DFT results

Compound; Case; Method; Remark; Adsorption energy before reaction (negative if bound) [eV]; Reaction energy (from the separated reactants to the separated products) [eV]
Si(100)-(2×1):Cl with one Cl on each dimer atom; "etch step (*Si)SiCl3 + HCl(g) → *SiH + SiCl4(g) (HCl breaking the last Si-Si back bond; once the site has reacted with 2 Cl2), simulation cell with a 1.18 nm² cross-section parallel to the surface"; r²SCAN+rVV10; "not checked against measurements; includes the strain of a crowded layer"; -0.21; -2.99